Computed values

hybrid DFT (HSE06) gives LaYO2(O2) (space group Cm, monoclinic) a lattice thermal conductivity along the a axis at 300 K from the Boltzmann transport equation with HSE06 of 8.09 W m-1 K-1, a κ_L along b at 300 K (BTE, HSE06) of 7.88 W m-1 K-1, a lattice thermal conductivity along the c axis at 300 K (BTE, HSE06) of 6.03 W m-1 K-1, a HSE06 BTE mean free path Λ_50 at 50% thermal conductivity accumulation at 300 K of 27.7 nm, a direction-averaged LTC in the isotopically pure limit at 300 K (phonon BTE at the HSE06 level) of 7.38 W m-1 K-1 and a 4-phonon scattering normalised by total scattering for heat-transporting modes at 300 K (phonon Boltzmann equation, HSE06 hybrid DFT) of 5.4 %.
DFT (r2SCAN) predicts that the Ti-Nb-In compound Ti4NbIn3 (space group P4/mmm, tetragonal) has a calculated density of 7.07 g/cm³, a ΔE vs. competing phases of 20 meV/atom and a N(E_F) of 0.43 per eV per atom.
DFT (r2SCAN) gives the Sr-Pt-Cu compound Sr2Pt2Cu (space group Immm, orthorhombic) a bulk resistivity at room temperature of 12.8 μΩ cm.
Boltzmann equation in r2SCAN+rVV10, with Hg's mass set to 112.4 gives Ag2HgSnTe4 (silver mercury tin telluride) (space group I-42m, tetragonal) (temperature: 300, mass of: Hg, mass: 112.4) (remark: without scattering by electrons) a κ_L along b at 300 K (r2SCAN, phonon BTE, modified mass for one element) of 0.77 W m-1 K-1 and a phonon thermal conductivity in the c direction at 300 K from the BTE with r2SCAN force constants and one element assigned a different mass of 0.73 W m-1 K-1.
DFT (r2SCAN) predicts that Sr3P14 (space group P21/c) has a κ_ph,a (300 K, r2SCAN BTE) of 0.71 W m-1 K-1, a phonon thermal conductivity along b at 300 K from r²SCAN Boltzmann transport calculations of 0.43 W m-1 K-1, a κ_ph ∥ c (300 K, BTE, r2SCAN) of 0.55 W m-1 K-1, a thermal-conductivity-weighted median phonon mean free path at 300 K from r2SCAN BTE calculations of 6.0 nm, a Tr(κ_L)/3 of the isotopically pure material at 300 K (BTE, r2SCAN functional) of 0.56 W m-1 K-1 and a four-phonon scattering rate of heat-carrying phonons normalized to their total rate at 300 K (Boltzmann equation, r2SCAN functional) of 12.0 %.
hybrid DFT (HSE06) gives MgZnSeS (space group P3m1, trigonal) a ΔH_f of -1.21 eV/atom.
DFT (r2SCAN) gives BeAl2SiN4 (space group Pmn21) (temperature: 300) a κ_ph ∥ c (300 K, BTE, r2SCAN) of 97.30 W m-1 K-1.
DFT (r2SCAN) gives L21 Pd2MnSb a modulus of rigidity of 18 GPa and a Young's modulus of 52 GPa.
DFT (r2SCAN) gives PtGa (space group P213) a bulk modulus B_0 of 192 GPa.
hybrid DFT (HSE06) predicts that InAlSb2 (space group I-42d) has a calculated smallest direct gap of 1.34 eV.
DFT (r2SCAN) gives Mn2Fe3Ge (manganese iron germanide) (space group P63/mmc, hexagonal) a calculated density of 7.32 g/cm³, a ΔE vs. competing phases of 77 meV/atom, a cohesive energy E_c of 4.08 eV/atom and a N(E_F) of 0.51 per eV per atom.
DFT (r2SCAN) predicts that a (0001) slab of Zr-Fe compound ZrFe3 (space group P63/mmc, hexagonal) has a surface energy of 2.31 J m⁻².
DFT (r2SCAN) predicts that RuAs4 (space group P21/c) has a ΔH_f of -0.25 eV/atom.
DFT (r2SCAN) gives LiNdTi2O6 (space group Pmc21) a volume per atom of 11.2 Å3/atom.
DFT (r2SCAN) gives KAlF4 (potassium aluminum fluoride) (space group P21/m, monoclinic) a modulus of rigidity of 26 GPa and a Young's modulus of 65 GPa.
r2SCAN with independent particles and r2SCAN0's gap gives cubic pyrochlore Sc2Ge2O7 (gap: own, wavelength: 193, thickness: 500) a spread of the absorption onset energy E_onset between polarisations of 0.00 eV, an α(193 nm) of 0.00 per μm, a photovoltaic efficiency limit for an absorber thickness of 500 nm of 0.0 %, an IPA optical dielectric constant of 3.67 and a ν_d of 60.4.
Experiment gives NiSi2 (Fm-3m) a work function of 5.03 eV. DFT (PBEsol) gives a (331) slab of NiSi2 (nickel silicide) (space group Fm-3m, cubic) (spin-unpolarized) a work function of 4.76 eV.
r2SCANh predicts that GeSeS (space group P21/c, monoclinic) has a magnetic moment per atom of 0.00 μB per atom.
hybrid DFT (HSE06) predicts that Hg2CdTe3 (mercury cadmium telluride) (space group Cc, monoclinic) has a HSE06 BTE mean free path Λ_50 at 50% thermal conductivity accumulation at 300 K of 91.2 nm and a 4-phonon scattering normalised by total scattering for heat-transporting modes at 300 K (phonon Boltzmann equation, HSE06 hybrid DFT) of 35.2 %.
r2SCAN with independent particles and HSE06's gap gives Ca3Ga2O6 (calcium gallium oxide) (space group P21, monoclinic) (gap: HSE06, wavelength: 205, thickness: 500) a spread of the absorption onset energy E_onset between polarisations of 0.32 eV, an α(205 nm) of 13.45 per μm, a photovoltaic efficiency limit for an absorber thickness of 500 nm of 0.0 %, an IPA optical dielectric constant of 2.96 and a ν_d of 39.4.
DFT (r2SCAN) predicts that SrCu2S2 (space group I41/amd) has a calculated density of 4.19 g/cm³, a ΔE vs. competing phases of 42 meV/atom and a cohesive energy E_c of 4.18 eV/atom.
DFT (r2SCAN) gives a (310) slab of Ba3Al10TiO20 (barium aluminum titanium oxide) (space group C2/m, monoclinic) (remark: perhaps lowered by a distortion) a surface energy of 1.46 J m⁻².
DFT (r2SCAN) predicts that HgP (mercury phosphide) (space group R-3m, rhombohedral) has a magnetic moment per atom of 0.00 μB per atom.
HSE06+D3 gives Sn2Te3 (tin telluride) (space group Pnma, orthorhombic) a calculated density of 6.93 g/cm³ and a ΔE vs. competing phases of 47 meV/atom.
DFT (r2SCAN) predicts that LaScTeO6 (space group P312, trigonal) has a volume per atom of 14.1 Å3/atom.
As measured, Lu2SiO5 (C2/c) has a thermal conductivity of 5.3 W/(m K) (monoclinic C, single crystal). hybrid DFT (HSE06) predicts that X2-Lu2SiO5 (space group C2/c) has a lattice thermal conductivity along the a axis at 300 K from the Boltzmann transport equation with HSE06 of 3.78 W m-1 K-1, a κ_L along b at 300 K (BTE, HSE06) of 3.71 W m-1 K-1, a lattice thermal conductivity along the c axis at 300 K (BTE, HSE06) of 3.18 W m-1 K-1, a HSE06 BTE mean free path Λ_50 at 50% thermal conductivity accumulation at 300 K of 42.1 nm, a direction-averaged LTC in the isotopically pure limit at 300 K (phonon BTE at the HSE06 level) of 3.46 W m-1 K-1 and a 4-phonon scattering normalised by total scattering for heat-transporting modes at 300 K (phonon Boltzmann equation, HSE06 hybrid DFT) of 11.1 %.
Boltzmann equation in r2SCAN predicts that HgGaSbTe (space group R3m, rhombohedral) (remark: without scattering by electrons) has a κ_ph anisotropy ratio (max/min, 300 K, r2SCAN-BTE) of 1.66, a κ_lat along the lowest-conductivity axis (T = 300 K, BTE, r²SCAN) of 1.44 W m-1 K-1 and a directionally averaged lattice contribution to the thermal conductivity at 300 K (DFT, r2SCAN) of 2.07 W m-1 K-1.
DFT (r2SCAN) predicts that a (001) slab of Ta3O8 (tantalum oxide) (space group Pmma, orthorhombic) has a work function of 7.18 eV.
DFT (PBEsol) predicts that TiSnO4 (titanium tin oxide) (space group Cmm2, orthorhombic) has a ΔH_f of -2.40 eV/atom.
r2SCANh gives Ag2MgSiS4 (space group I-42m, tetragonal) a total (electronic + ionic) dielectric constant of 7.4.
Experimentally, Cu2ZnSiSe4 (Pmn21) has a smallest direct gap of 2.35 eV (wurtz-stannite, 300 K), a band gap of 2.2 eV (orthorhombic, wurtzite-derived) and a density of 5.22 g/cm³ (orthorhombic). hybrid DFT (HSE06) gives wurtzite-stannite Cu2ZnSiSe4 a calculated smallest direct gap of 1.68 eV, a calculated band gap including spin-orbit coupling of 1.65 eV, a calculated density of 5.17 g/cm³ and a ΔE vs. competing phases of -15 meV/atom.
DFT (r2SCAN) predicts that LiPbInO4 (lithium lead indium oxide) (space group Imma, orthorhombic) has a r2SCAN-BTE phonon thermal conductivity at 300 K, maximised over all directions of 8.22 W m-1 K-1.